hydroxylated α-Al₂O₃(0001) with 15.3 bridging OH per nm², reaction O-H* + Y(MeCp)3 → O-Y(MeCp)2* + MeCpH (first ligand exchange), 1.37 nm² cell by r²SCAN+rVV10 => length of the new Y-O bond in the product 2.35 Å